First-principles data

Formula & Symmetry & Theory & Remark & ΔH$_{mix}$ relative to HgS (F-43m) and HgSe (F-43m) [meV atom⁻¹] \\
\hline
Hg$_4$SeS$_3$ & P-43m & WC & doubtful: it includes the strain energy of another functional's geometry & 3.882 \\
Hg$_4$Se$_3$S & P-43m & PET-OMAD-S (machine-learned potential) & - & 3.173 \\